crystal  space group  case  functional  remark  result
Bi$_2$Sn$_2$Te$_5$  P$\bar{3}$m1, trigonal  holes in the valence band  HSE06+SOC  -  300 K Seebeck coefficient when doped to 1e+18 carriers per cubic centimeter 141 μV K⁻¹; 300 K Seebeck coefficient when doped to 1e+19 carriers per cubic centimeter 194 μV K⁻¹; 300 K Seebeck coefficient when doped to 1e+20 carriers per cubic centimeter 142 μV K⁻¹; 300 K Seebeck coefficient when doped to 1e+21 carriers per cubic centimeter 39 μV K⁻¹
Th2N2S  P-3m1  holes  r2SCAN+SOC  -  300 K Seebeck coefficient when doped to 1e+18 carriers per cubic centimeter 640 μV K⁻¹; 300 K Seebeck coefficient when doped to 1e+19 carriers per cubic centimeter 441 μV K⁻¹; 300 K Seebeck coefficient when doped to 1e+20 carriers per cubic centimeter 244 μV K⁻¹; 300 K Seebeck coefficient when doped to 1e+21 carriers per cubic centimeter 63 μV K⁻¹
La$_2$SnO$_5$  Pbam, orthorhombic  electron transport  r2SCAN+SOC  -  300 K Seebeck coefficient when doped to 1e+18 carriers per cubic centimeter -386 μV K⁻¹; 300 K Seebeck coefficient when doped to 1e+19 carriers per cubic centimeter -197 μV K⁻¹; 300 K Seebeck coefficient when doped to 1e+20 carriers per cubic centimeter -62 μV K⁻¹
HfTiS$_4$  C2/m, monoclinic  electron transport  HSE06+SOC  -  300 K Seebeck coefficient when doped to 1e+18 carriers per cubic centimeter -576 μV K⁻¹; 300 K Seebeck coefficient when doped to 1e+19 carriers per cubic centimeter -380 μV K⁻¹; 300 K Seebeck coefficient when doped to 1e+20 carriers per cubic centimeter -203 μV K⁻¹; 300 K Seebeck coefficient when doped to 1e+21 carriers per cubic centimeter -75 μV K⁻¹
RbVO2(SO4)·3H2O  P21  electrons  HSE06+SOC  The electrons are so heavy that they may hop rather than move in bands, which the calculation assumes  300 K Seebeck coefficient when doped to 1e+18 carriers per cubic centimeter -753 μV K⁻¹; 300 K Seebeck coefficient when doped to 1e+19 carriers per cubic centimeter -555 μV K⁻¹; 300 K Seebeck coefficient when doped to 1e+20 carriers per cubic centimeter -357 μV K⁻¹; 300 K Seebeck coefficient when doped to 1e+21 carriers per cubic centimeter -160 μV K⁻¹
wurtzite InN  -  electron transport  r2SCAN+SOC  The undoped crystal's own electrons and holes change the coefficient by 10 μV/K or more up to 10¹⁸ per cm³ at 600 K and up to 10¹⁹ at 900 K, and the second set's often at heavier doping and lower temperature too. Those values hang on the gap, and on giving electrons and holes the same relaxation time. r2SCAN usually makes a gap too narrow. HSE06 gives these bands a gap of 0.68 eV  300 K Seebeck coefficient when doped to 1e+18 carriers per cubic centimeter -85 μV K⁻¹; 300 K Seebeck coefficient when doped to 1e+19 carriers per cubic centimeter -41 μV K⁻¹
ZnTiO$_3$  R$\bar{3}$c, rhombohedral  electron transport  r2SCAN+SOC  -  300 K Seebeck coefficient when doped to 1e+18 carriers per cubic centimeter -715 μV K⁻¹; 300 K Seebeck coefficient when doped to 1e+19 carriers per cubic centimeter -517 μV K⁻¹; 300 K Seebeck coefficient when doped to 1e+20 carriers per cubic centimeter -321 μV K⁻¹; 300 K Seebeck coefficient when doped to 1e+21 carriers per cubic centimeter -138 μV K⁻¹
Na3VOS3  Cmc21  holes  HSE06+SOC  -  300 K Seebeck coefficient when doped to 1e+18 carriers per cubic centimeter 627 μV K⁻¹; 300 K Seebeck coefficient when doped to 1e+19 carriers per cubic centimeter 429 μV K⁻¹; 300 K Seebeck coefficient when doped to 1e+20 carriers per cubic centimeter 237 μV K⁻¹; 300 K Seebeck coefficient when doped to 1e+21 carriers per cubic centimeter 75 μV K⁻¹
Sr2PdTiO6  I4/m  electrons  r2SCAN+SOC  The undoped crystal's own electrons and holes change the coefficient by 10 μV/K or more up to 10¹⁸ per cm³ at 900 K, and the second set's often at heavier doping and lower temperature too. Those values hang on the gap, and on giving electrons and holes the same relaxation time. r2SCAN usually makes a gap too narrow. HSE06 gives these bands a gap of 2.27 eV  300 K Seebeck coefficient when doped to 1e+18 carriers per cubic centimeter -549 μV K⁻¹; 300 K Seebeck coefficient when doped to 1e+19 carriers per cubic centimeter -352 μV K⁻¹; 300 K Seebeck coefficient when doped to 1e+20 carriers per cubic centimeter -169 μV K⁻¹; 300 K Seebeck coefficient when doped to 1e+21 carriers per cubic centimeter -54 μV K⁻¹
NH$_4$AsO$_2$  P2$_1$/c, monoclinic  holes in the valence band  HSE06+SOC  -  300 K Seebeck coefficient when doped to 1e+18 carriers per cubic centimeter 673 μV K⁻¹; 300 K Seebeck coefficient when doped to 1e+19 carriers per cubic centimeter 475 μV K⁻¹; 300 K Seebeck coefficient when doped to 1e+20 carriers per cubic centimeter 280 μV K⁻¹; 300 K Seebeck coefficient when doped to 1e+21 carriers per cubic centimeter 110 μV K⁻¹
wurtzite CdO  P63mc  electrons  HSE06+SOC  -  300 K Seebeck coefficient when doped to 1e+18 carriers per cubic centimeter -266 μV K⁻¹; 300 K Seebeck coefficient when doped to 1e+19 carriers per cubic centimeter -103 μV K⁻¹; 300 K Seebeck coefficient when doped to 1e+20 carriers per cubic centimeter -28 μV K⁻¹
Sr(BF$_4$)$_2$  P$\bar{3}$m1, trigonal  holes in the valence band  r2SCAN+SOC  The holes are so heavy that they may hop rather than move in bands, which the calculation assumes  300 K Seebeck coefficient when doped to 1e+18 carriers per cubic centimeter 808 μV K⁻¹; 300 K Seebeck coefficient when doped to 1e+19 carriers per cubic centimeter 610 μV K⁻¹; 300 K Seebeck coefficient when doped to 1e+20 carriers per cubic centimeter 412 μV K⁻¹; 300 K Seebeck coefficient when doped to 1e+21 carriers per cubic centimeter 224 μV K⁻¹
La$_2$CrO$_6$  C2/c, monoclinic  holes in the valence band  HSE06+SOC  -  300 K Seebeck coefficient when doped to 1e+18 carriers per cubic centimeter 773 μV K⁻¹; 300 K Seebeck coefficient when doped to 1e+19 carriers per cubic centimeter 575 μV K⁻¹; 300 K Seebeck coefficient when doped to 1e+20 carriers per cubic centimeter 377 μV K⁻¹; 300 K Seebeck coefficient when doped to 1e+21 carriers per cubic centimeter 184 μV K⁻¹
HgCd$_2$S$_3$  Cmc2$_1$, orthorhombic  holes in the valence band  HSE06+SOC  -  300 K Seebeck coefficient when doped to 1e+18 carriers per cubic centimeter 559 μV K⁻¹; 300 K Seebeck coefficient when doped to 1e+19 carriers per cubic centimeter 362 μV K⁻¹; 300 K Seebeck coefficient when doped to 1e+20 carriers per cubic centimeter 181 μV K⁻¹; 300 K Seebeck coefficient when doped to 1e+21 carriers per cubic centimeter 59 μV K⁻¹
Sr$_2$TaO$_3$N  Cmcm, orthorhombic  electron transport  r2SCAN+SOC  -  300 K Seebeck coefficient when doped to 1e+18 carriers per cubic centimeter -482 μV K⁻¹; 300 K Seebeck coefficient when doped to 1e+19 carriers per cubic centimeter -284 μV K⁻¹; 300 K Seebeck coefficient when doped to 1e+20 carriers per cubic centimeter -94 μV K⁻¹
K$_2$PdF$_4$  C2/m, monoclinic  electron transport  r2SCAN+SOC  The electrons are so heavy that they may hop rather than move in bands, which the calculation assumes  300 K Seebeck coefficient when doped to 1e+18 carriers per cubic centimeter -786 μV K⁻¹; 300 K Seebeck coefficient when doped to 1e+19 carriers per cubic centimeter -588 μV K⁻¹; 300 K Seebeck coefficient when doped to 1e+20 carriers per cubic centimeter -389 μV K⁻¹; 300 K Seebeck coefficient when doped to 1e+21 carriers per cubic centimeter -192 μV K⁻¹
HgZn$_2$Te$_3$  Cc, monoclinic  electron transport  HSE06+SOC  -  300 K Seebeck coefficient when doped to 1e+18 carriers per cubic centimeter -191 μV K⁻¹; 300 K Seebeck coefficient when doped to 1e+19 carriers per cubic centimeter -60 μV K⁻¹
La6BO6N3  Cmcm  electrons  HSE06+SOC  -  300 K Seebeck coefficient when doped to 1e+18 carriers per cubic centimeter -468 μV K⁻¹; 300 K Seebeck coefficient when doped to 1e+19 carriers per cubic centimeter -273 μV K⁻¹; 300 K Seebeck coefficient when doped to 1e+20 carriers per cubic centimeter -97 μV K⁻¹
AgCuCdSiS$_4$  I$\bar{4}$, tetragonal  holes in the valence band  HSE06+SOC  -  300 K Seebeck coefficient when doped to 1e+18 carriers per cubic centimeter 614 μV K⁻¹; 300 K Seebeck coefficient when doped to 1e+19 carriers per cubic centimeter 419 μV K⁻¹; 300 K Seebeck coefficient when doped to 1e+20 carriers per cubic centimeter 239 μV K⁻¹; 300 K Seebeck coefficient when doped to 1e+21 carriers per cubic centimeter 102 μV K⁻¹
ZnF$_2$  Pbcn, orthorhombic  holes in the valence band  r2SCAN+SOC  -  300 K Seebeck coefficient when doped to 1e+18 carriers per cubic centimeter 852 μV K⁻¹; 300 K Seebeck coefficient when doped to 1e+19 carriers per cubic centimeter 653 μV K⁻¹; 300 K Seebeck coefficient when doped to 1e+20 carriers per cubic centimeter 456 μV K⁻¹; 300 K Seebeck coefficient when doped to 1e+21 carriers per cubic centimeter 266 μV K⁻¹
Mg(H$_2$PO$_4$)$_2$·2H$_2$O  P2$_1$/c, monoclinic  electron transport  r2SCAN+SOC  -  300 K Seebeck coefficient when doped to 1e+18 carriers per cubic centimeter -404 μV K⁻¹; 300 K Seebeck coefficient when doped to 1e+19 carriers per cubic centimeter -213 μV K⁻¹; 300 K Seebeck coefficient when doped to 1e+20 carriers per cubic centimeter -68 μV K⁻¹
InSbTe3  R3m  holes  HSE06+SOC  -  300 K Seebeck coefficient when doped to 1e+18 carriers per cubic centimeter 54 μV K⁻¹; 300 K Seebeck coefficient when doped to 1e+19 carriers per cubic centimeter 178 μV K⁻¹; 300 K Seebeck coefficient when doped to 1e+20 carriers per cubic centimeter 53 μV K⁻¹; 300 K Seebeck coefficient when doped to 1e+21 carriers per cubic centimeter 34 μV K⁻¹
Mg$_4$Se$_3$S  R3m, rhombohedral  holes in the valence band  r2SCAN+SOC  -  300 K Seebeck coefficient when doped to 1e+18 carriers per cubic centimeter 511 μV K⁻¹; 300 K Seebeck coefficient when doped to 1e+19 carriers per cubic centimeter 315 μV K⁻¹; 300 K Seebeck coefficient when doped to 1e+20 carriers per cubic centimeter 140 μV K⁻¹; 300 K Seebeck coefficient when doped to 1e+21 carriers per cubic centimeter 76 μV K⁻¹
In$_3$GeO$_6$  Cmc2$_1$, orthorhombic  holes in the valence band  HSE06+SOC  -  300 K Seebeck coefficient when doped to 1e+18 carriers per cubic centimeter -1 μV K⁻¹; 300 K Seebeck coefficient when doped to 1e+19 carriers per cubic centimeter -1 μV K⁻¹; 300 K Seebeck coefficient when doped to 1e+20 carriers per cubic centimeter -1 μV K⁻¹; 300 K Seebeck coefficient when doped to 1e+21 carriers per cubic centimeter -3 μV K⁻¹
Th2AlH4  I4/mcm  electrons  r2SCAN+SOC  The undoped crystal's own electrons and holes change the coefficient by 10 μV/K or more up to 10²¹ per cm³ at 300 K, up to 10²¹ at 600 K and up to 10²¹ at 900 K, and the second set's often at heavier doping and lower temperature too. Those values, of which some even have their sign reversed, hang on the overlap, and on giving electrons and holes the same relaxation time. r2SCAN can close a real gap. HSE06 gives these bands no gap  300 K Seebeck coefficient when doped to 1e+18 carriers per cubic centimeter 4 μV K⁻¹; 300 K Seebeck coefficient when doped to 1e+19 carriers per cubic centimeter 4 μV K⁻¹; 300 K Seebeck coefficient when doped to 1e+20 carriers per cubic centimeter 4 μV K⁻¹; 300 K Seebeck coefficient when doped to 1e+21 carriers per cubic centimeter 8 μV K⁻¹
BaAg$_2$GeSeS$_3$  Cm, monoclinic  holes in the valence band  HSE06+SOC  -  300 K Seebeck coefficient when doped to 1e+18 carriers per cubic centimeter 407 μV K⁻¹; 300 K Seebeck coefficient when doped to 1e+19 carriers per cubic centimeter 216 μV K⁻¹; 300 K Seebeck coefficient when doped to 1e+20 carriers per cubic centimeter 72 μV K⁻¹; 300 K Seebeck coefficient when doped to 1e+21 carriers per cubic centimeter 32 μV K⁻¹
Y2P4O13  C2221  holes  r2SCAN+SOC  -  300 K Seebeck coefficient when doped to 1e+18 carriers per cubic centimeter 702 μV K⁻¹; 300 K Seebeck coefficient when doped to 1e+19 carriers per cubic centimeter 504 μV K⁻¹; 300 K Seebeck coefficient when doped to 1e+20 carriers per cubic centimeter 306 μV K⁻¹; 300 K Seebeck coefficient when doped to 1e+21 carriers per cubic centimeter 118 μV K⁻¹
Ruddlesden–Popper Cs2SnI2Cl2  I4/mmm  electrons  HSE06+SOC  -  300 K Seebeck coefficient when doped to 1e+18 carriers per cubic centimeter -431 μV K⁻¹; 300 K Seebeck coefficient when doped to 1e+19 carriers per cubic centimeter -234 μV K⁻¹; 300 K Seebeck coefficient when doped to 1e+20 carriers per cubic centimeter -64 μV K⁻¹
KH$_4$C$_2$PO$_6$  P2$_1$, monoclinic  holes in the valence band  HSE06+SOC  The holes are so heavy that they may hop rather than move in bands, which the calculation assumes  300 K Seebeck coefficient when doped to 1e+18 carriers per cubic centimeter 758 μV K⁻¹; 300 K Seebeck coefficient when doped to 1e+19 carriers per cubic centimeter 559 μV K⁻¹; 300 K Seebeck coefficient when doped to 1e+20 carriers per cubic centimeter 361 μV K⁻¹; 300 K Seebeck coefficient when doped to 1e+21 carriers per cubic centimeter 164 μV K⁻¹
half-Heusler LiMgAs  -  holes in the valence band  HSE06+SOC  -  300 K Seebeck coefficient when doped to 1e+18 carriers per cubic centimeter 513 μV K⁻¹; 300 K Seebeck coefficient when doped to 1e+19 carriers per cubic centimeter 318 μV K⁻¹; 300 K Seebeck coefficient when doped to 1e+20 carriers per cubic centimeter 149 μV K⁻¹; 300 K Seebeck coefficient when doped to 1e+21 carriers per cubic centimeter 54 μV K⁻¹
wurtzite GaP  -  electron transport  HSE06+SOC  -  300 K Seebeck coefficient when doped to 1e+18 carriers per cubic centimeter -605 μV K⁻¹; 300 K Seebeck coefficient when doped to 1e+19 carriers per cubic centimeter -409 μV K⁻¹; 300 K Seebeck coefficient when doped to 1e+20 carriers per cubic centimeter -225 μV K⁻¹; 300 K Seebeck coefficient when doped to 1e+21 carriers per cubic centimeter -72 μV K⁻¹
Ba$_3$Si$_2$As$_4$  C2/c, monoclinic  holes in the valence band  r2SCAN+SOC  The undoped crystal's own electrons and holes change the coefficient by 10 μV/K or more up to 10¹⁹ per cm³ at 900 K, and the second set's often at heavier doping and lower temperature too. Those values hang on the gap, and on giving electrons and holes the same relaxation time. r2SCAN usually makes a gap too narrow. HSE06 gives these bands a gap of 1.32 eV  300 K Seebeck coefficient when doped to 1e+18 carriers per cubic centimeter 651 μV K⁻¹; 300 K Seebeck coefficient when doped to 1e+19 carriers per cubic centimeter 453 μV K⁻¹; 300 K Seebeck coefficient when doped to 1e+20 carriers per cubic centimeter 259 μV K⁻¹; 300 K Seebeck coefficient when doped to 1e+21 carriers per cubic centimeter 84 μV K⁻¹